Simulation summary

HSE06 on r2SCAN geometries predicts that an O atom (bonded to 3 In and 1 Zn; 2.77 Å from the defect) at interstitial H (charge -1; as H on metal; nearest metals Zn at 1.9 Å, In at 1.9 Å, In at 2.1 Å, In at 3.1 Å and In at 3.2 Å) in amorphous In-Ga-Zn oxide (In:Ga:Zn = 3:1:1) (remark: such values missed their lab check; a learned potential made the glass; usually not the lowest form at this charge; includes a lasting rearrangement of the glass) has a C_Q (e²qQ/h) of ¹⁷O of 2.82 MHz.

RPBE predicts that Au self-diffusion along the Σ5 (001) twist grain boundary in fcc Au (remark: the same calculation in r2SCAN missed its lab check) has a sum of migration energy along [310] and any defect formation energy of 0.36 eV and a sum of migration energy along [1̄30] and any defect formation energy of 0.34 eV.

binary-encounter-Bethe (BEB) theory on Hartree-Fock orbitals with an ωB97M-V threshold predicts that gaseous AsH2(NH2) (name: aminoarsine) (remark: not checked against measurements) has a kiz (Maxwellian, Te = 2 eV) of 2.9e-16 m³/s.

DD-PBE0 on HSE06 geometries gives a pair made of Zr at the Hf position and S at the O position in baddeleyite-type HfO₂ (charge +1, spin 1/2, on the O site with 3 Hf at a mean 2.08 Å, about C1 symmetry, nucleus: O with 3 Hf at 2.16 to 2.27 Å and 1 Zr at 2.23 Å, 2.82 Å from the atom with the most spin) (remark: this charge is never the stable one) a ¹⁷O isotropic hyperfine coupling constant of -17.0 MHz, an anisotropic ¹⁷O hyperfine coupling constant b (A∥ = a + 2b) of -7.72 MHz, a quadrupolar coupling constant χ of oxygen-17 of -0.54 MHz and a net spin within the atom's Voronoi cell of 0.051 electrons.

r2SCAN on HSE06 geometries predicts that a pair made of a N interstitial defect and S at the C position in 4H-SiC (4H polytype, charge 0, spin 1/2, on the hexagonal site of C, about C1 symmetry, nucleus: S with 1 N at 1.59 Å and 3 Si at 2.07 to 2.37 Å, part of the defect, 2.14 Å from the atom with the most spin) (remark: this charge is never the stable one; the isotropic part lacks core polarization) has an isotropic hyperfine parameter a for ³³S of 33.1 MHz and a uniaxial hyperfine constant (A∥ − a)/2 of sulfur-33 of 2.08 MHz.

harmonic transition-state theory on RPBE//rev-vdW-DF2 predicts that the reaction NH₃* + Br* → NH₂* + HBr* on the Hf/N-terminated HfN(100) surface (remark: freeing the products takes more than this barrier; only an estimate, as no saddle converged; a reactant or product has no intact minimum) has a log10 of the forward reaction rate per site in s⁻¹ at unit coverages and 200 °C of -10.2, a log10 of the forward reaction rate per site in s⁻¹ at unit coverages and 300 °C of -6.4 and a log10 of the forward reaction rate per site in s⁻¹ at unit coverages and 400 °C of -3.7.

r2SCAN with semicore states predicts that an O atom (bonded to 3 In at 2.11 to 2.13 Å) in amorphous In-Zn-O with In:Zn = 2:1 (defect-free, melt-quenched sample 8) (remark: such values missed their lab check; a learned potential made the glass) has a C_Q (e²qQ/h) of ¹⁷O of 3.09 MHz.

HSE06 on r2SCAN geometries predicts that a Zn atom (bonded to 4 O; 3.82 Å from the defect) at an O vacancy (charge +2; the missing O was bonded to 1 In and 2 Zn; nearest metals Zn at 2.2 Å, In at 2.2 Å, Zn at 2.2 Å, Zn at 2.5 Å and Zn at 2.8 Å) in amorphous In-Zn-O with In:Zn = 1:3 (remark: such values missed their lab check; a learned potential made the glass) has a ⁶⁷Zn quadrupolar coupling constant C_Q of 15.7 MHz.

HSE06 gives a V_O defect in the vicinity of the interface between Al₂O₃ and the As-terminated (001) surface of In₀.₅Ga₀.₅As (1.8 Å into the amorphous Al2O3 from interface 1, the upper As-terminated (001) face of In0.5Ga0.5As against Al2O3, total charge 0, reaction: the O vacancy + H2 → 2 H on its cations) (remark: one path at one site in one model; an end point may not be fully relaxed; the path dips below its start; not checked against measurements) a relative energy of the initial state (zero: separated neutral site and H₂ gas molecule) of 0.67 eV.

RPBE + harmonic transition-state theory on rescaled r2SCAN geometries and vibrations gives an extra S atom in amorphous WSi2 (mean over cells, no tunneling) (remark: not checked against measurements; a most stable site has a host atom moved to another place, and a lower one may have been missed; for H in metallic glasses such barriers are mostly above the measured ones; a learned potential made the glass; may be off by several orders of magnitude) a log10 diffusivity (m²/s, 25 °C) of -59.0, a log10 diffusivity (m²/s, 100 °C) of -48.5 and a log10 diffusivity (m²/s, 400 °C) of -29.9.

rev-vdW-DF2 gives monolayer boron phosphide on a polar monolayer of CuInP2Se6 (2×2 on 1×1 cells, the polar layer strained to fit, the polar layer's dipole towards boron phosphide, which lies on its side with the Cu) (remark: not checked against measurements) a valence band offset (boron phosphide's edge minus the polar layer's) of 0.130 eV, a valence band edge of boron phosphide relative to the vacuum below the polar layer of -5.751 eV, a conduction band offset (boron phosphide's edge minus the polar layer's) of 0.046 eV and a conduction band edge of boron phosphide relative to the vacuum below the polar layer of -4.893 eV.

r2SCAN+rVV10 gives W(NtBu)2(NMe2)2 adsorbed on Si0.5Ge0.5(100), with OH on each dimer's Si and H on its Ge, on alternate sides of the row (molecular adsorption, coverage 0.41 nm⁻²) (remark: one random arrangement of the alloy) a Bader net charge on the adsorbed molecule or its fragments of 0.04 e and an adsorbate-induced shift of the vacuum level of -0.12 eV.

RPBE ΔSCF on r2SCAN+rVV10 geometries predicts that a surface N atom (bonded to 5 Ta, and to Hf of the adsorbate; 0.5 Å below the adsorbate-free surface's top heavy atom) beside intact adsorbed HfI4 on distorted, bare (100) slab of cubic TaN (adsorption density 0.65 nm⁻²) (remark: its lab check passed, but had no case like this; the thin slab distorts; the surface is metastable, as it has a lower form; the slab is probably too thin, so it may be 0.4 eV off) has a N 1s BE (vs. EF, one-point calibration to experiment) of 398.25 eV and a nitrogen 1s core-electron binding energy shift (ΔCEBE) from the same level in the substrate of -0.20 eV.

ωB97M-V//ωB97X-D3(BJ) predicts that the reaction of TiCl₃F with HF to form TiCl₂F₂ and HCl in the gas phase (remark: this method missed its lab check on activation energies) has an activation enthalpy ΔH‡ at 298 K for the singlet pathway from isolated reactants of 25.9 kJ mol⁻¹.

PBEsol gives the Br adatom on the (100) surface of Cu [#225] ((9 1̄ 1) vicinal without reconstruction, 11.4 Å wide terraces separated by steps running along [011], step-bound Br with bonds to 2 edge Cu and 2 terrace Cu, Br–Br spacing 7.6 Å along the step) (remark: converged only to about 0.04 eV) a work function change relative to the clean surface of 0.00 eV.

HSE06 gives a vacant O site near the interface of orthorhombic-phase HfO₂(100) on amorphous SiO₂ (5.8 Å into orthorhombic HfO₂ from interface 1, site bonded to 3 Hf) (remark: one site in one model) a total spin magnetization in charge state +2 of 0.00 μ_B and a d(Hf–Hf), shortest across the vacancy in the +2 charge state of 3.82 Å.

HSE06 gives Al on Hf's site next to C on O's site in HfZrO4 [Pc] (polar orthorhombic phase, Hf and Zr in alternate (001) planes, charge 0, spin 1/2, on the O site with 2 Hf and 1 Zr at a mean 2.11 Å, about C1 symmetry, nucleus: Al with 3 O at 1.77 to 1.85 Å and 1 C at 1.93 Å, part of the defect, 1.93 Å from the atom with the most spin) (remark: the isotropic part lacks core polarization) a ²⁷Al Fermi contact coupling A_iso of -48.6 MHz and a ²⁷Al anisotropic hyperfine constant b (A∥ = a + 2b) of 1.85 MHz.

r2SCAN ΔSCF on HSE06 geometries gives a Si atom (bonded to 2 O at 1.64 Å, 1 C at 2.01 Å and 1 Si at 2.48 Å; 1.6 Å from the defect's centre; 1.3 Å into the amorphous SiO2 from the interface) at an O vacancy (charge 0; 1.7 Å into the amorphous SiO2 from the interface) in a stack of SiO₂ on a 4H-SiC(112̄0) substrate (remark: atoms' shifts narrowly missed their lab check; one small model of the interface; the frozen core made Si's shifts 12% too large in test molecules; includes this model's interface dipole) a shift in the silicon 2p core-electron binding energy from its mean inside the pristine 4H-SiC of 1.16 eV.

LAK on r2SCAN geometries predicts that an O atom (bonded to 2 In and 2 Zn; 3.04 Å from the defect) at an O vacancy (charge 0; the missing O was bonded to 4 Zn; nearest metals Zn at 1.6 Å, Zn at 1.7 Å, Zn at 1.8 Å, Zn at 2.0 Å and Zn at 3.4 Å) in amorphous In-Zn-O with In:Zn = 1:5 (remark: such values missed their lab check; a learned potential made the glass) has a C_Q (e²qQ/h) of ¹⁷O of 2.42 MHz.

PBEsol gives the band of the bend of CH bonded to two C and two W (mixed with the bend of CH bonded to two C and W; C-C stretch of CH bonded to two C and W; the 3rd highest in wavenumber of 5 such; 2 modes per cell) at the reacting site after the step RuCp2 → Ru(C5H5)* + C5H5* on W(110) (clean) (simulation cell of 1.1 nm²) (remark: not checked against measurements; the product may have lower forms) an IIR per cell (E ⊥ surface) of 0.7 km/mol.

RPBE//rev-vdW-DF2 gives N adsorbed on the Ir(111) surface with 1.9 preadsorbed EtCp ligands per nm² (A = 1.61 nm²) (remark: the same calculation in rev-vdW-DF2 missed its lab check on clean surfaces; the clean surface's cell may differ in width) a ΔE_ads relative to the clean surface (positive = weaker adsorption) of 0.23 eV.

rev-vdW-DF2 predicts that ethyl thiol on an unpassivated nickel (100) surface (coverage 1.04 per nm², reacted: split into C2H5S (on Ni) and H (on Ni), 1 S-H bond opened) (remark: the same calculation in r2SCAN+rVV10 missed its lab check; other products may be lower) has a reactive adsorption energy from the gas (negative if exothermic) of -3.20 eV.

DD-RSH-CAM predicts that Bi at the Cd position in wurtzite CdS [#186] (remark: a charge may not be stable) has an emission bandwidth at 300 K for electron capture by a center of charge +2 of 0.36 eV.

transition-state theory on r2SCAN+rVV10 predicts that the reaction O-Ni(C5H5)* + NH3 → O-Ni(NH2)* + CpH (co-reactant's ligand exchange; following O-H* + NiCp2 → O-Ni(C5H5)* + CpH; the grafted Ni is bonded to one O of the surface) on α-cristobalite SiO₂(101) with 4.9 single Si-OH groups per nm² (surface supercell of 1.63 nm²) (remark: this method missed its lab check on barriers; the products lie above the transition state) has a log10[k(400 °C)/s⁻¹], starting from the adsorbed state of -1.8.

r2SCAN+rVV10 gives the reaction O-H* + InMe2(dmp) → O-InMe(dmp)* + CH4 (first ligand exchange; dmp = 3-dimethylaminopropyl) on hydroxylated wurtzite ZnO(0001), with 5.6 bridging OH per nm² (1.08 nm² cell) (remark: the polar slab has an unscreened field) a length of the newly formed In-O bond in the product of 2.10 Å.

PBE0-D3(BJ)/SMD//B3LYP-D4 predicts that the aqueous cleavage of the Si-N bond of Si(OSiH3)(NH2)2-NHSiH3 (a cluster model of silicon oxynitride) by HF with HCl (3 further explicit waters, etchant at 1 mol/L, its parts already together, associative path) (remark: this method missed its lab check; probably overstates the barrier, as another protonated group would leave first; ωB97M-V's Si-N barriers are far below those from measured etch rates) has a Gibbs energy of activation at 25 °C taken as the largest increase from the reactants or any preceding minimum of 33.9 kJ mol⁻¹ and a log10 of the reaction rate per bond in 1/s from the Eyring equation at 25 °C with the preassociated etchant complex at 1 M of 6.9.

RPBE gives C diffusion along the Ru(0001)/Ti-terminated TiN(111) coincidence interface (16:13 coincidence cell, rotation angle 13.9°, TiN strained by 0.3% and 0.3%) (remark: the same calculation in r2SCAN missed its lab check; an idealized interface) a C interstitial migration barrier along [21̄1̄0] of 2.34 eV and a C interstitial migration barrier along [011̄0] of 2.34 eV.

r2SCAN gives a pair made of Ga at the Al position and C at the Al position in alpha-Al₂O₃ (charge +3, C1 symmetry, local vibrational mode: the 3rd highest of 3, mostly of atoms other than the defect's C) a KE(O)/KE(mode) for O at 1.30 Å from defect C (higher ratio of 2 such atoms) of 0.34, a proportion of the vibrational mode's kinetic energy carried by an O neighbour 1.30 Å away from the C of the defect (lesser share of 2 such neighbours) of 0.33 and a fractional contribution to the kinetic energy of the mode from one oxygen atom located 1.29 Å from the defect carbon of 0.33.

LC-ωPBE-D3(BJ)/SMD//B3LYP-D4 gives aqueous-phase scission of the vanadium–oxygen bond in VO(OH)₂-OVO(OH)₂ (a molecular model for V₂O₅) by HF (pathway with the entering group first bound to the metal, at 1 M etchant with 3 more explicit waters) (remark: this method missed its lab check; the metal has fewer neighbors than in many solids, so may react far more easily than its film; the metal may hold too few waters; ωB97M-V's barriers on metals are below measured ones; forms with a further bridge, which can be much lower, were left out) a Gibbs energy of activation at 25 °C taken as the largest increase from the reactants or any preceding minimum of 44.0 kJ mol⁻¹ and a per-bond log10 TST rate (rate in s⁻¹) for 1 M etchant at T = 25 °C of 5.1.

ωB97M-V//r2SCAN+rVV10 gives the ligand transfer O* + PCl3 → O-PCl2* + Cl*, which hands Cl to a top Zr atom (originally bonded to 6 O) on m-ZrO₂(1̄11), clean surface (cell area 1.33 nm²) (remark: not checked against measurements) an E_ads before reaction (negative = bound) of -1.06 eV.

r2SCAN+rVV10 predicts that a parallel bilayer of CdI2-type CaBr2 midway between AbC AbC and AbC BcA stacking (stacking written from the bottom layer up, anion sites capitalized) (remark: not checked against measurements) has an energy difference ΔE from the AbC AbC configuration of 13.60 meV per unit cell and a vertical distance between the nearest atomic planes of adjacent layers of 3.307 Å.

RPBE on rescaled r2SCAN geometries predicts that a freestanding (0001) thin film (t = 1.28 nm) of WC [#187] (conduction along [112̄0] at 300 K, ordered array of 6.8 chlorine adatoms per nm² on the upper face of 9 atomic layers ending in tungsten on both sides) (remark: not checked against measurements; the adsorbed atoms are so close that they probably repel and overlap) has a ballistic conductance per unit width of 5.71 G₀/nm, a Sharvin conductance per unit area of 0.344 ×10¹⁵ S/m², a specific ballistic conductance (G/A) divided by its bulk value of 1.25, a fraction of bulk conductivity at the same constant scattering time of 0.998 and a ballistic conductance normalized to the clean-film value in the same crystallographic direction of 0.857.